AgGaO2 (Pna21); GW (G₀W₀@r²SCAN); theoretical E$_{g}$^dir: 2.40 eV; bandgap calculated with spin–orbit coupling (SOC): 2.26 eV; theoretical lowest direct energy gap with spin–orbit effects: 2.32 eV; vs measured: band gap = 2.18 eV (β, cristobalite structure)
calcium magnesium gallium nitride (Ca$_{2}$MgGaN) (P4/mmm, No. 123); r2SCAN; V$_{zz}$ at the Ga nucleus: 4.69 ×10²¹ V/m²; asymmetry parameter of the electric field gradient at Ga: 0.00; Ga NQCC (absolute value): 19.4 MHz; Ga NQR frequency ν$_{NQR}$ (highest line): 9.69 MHz
Ba-Au-Sn compound BaAuSn (Imm2, No. 44); r2SCAN; V$_{zz}$ at the Au nucleus: 47.6 ×10²¹ V/m²; asymmetry parameter of the electric field gradient at Au: 0.12; Au NQCC (absolute value): 630 MHz; Au NQR frequency ν$_{NQR}$ (highest line): 316 MHz
Rb3Mg2MnCl9 (P-3m1); r²SCAN with spin–orbit coupling; local orbital moment on Mn for spin quantisation along the a axis: 0.005 μ_B; orbital moment per Mn atom for M ∥ [−0.03 −0.06 1]: 0.004 μ_B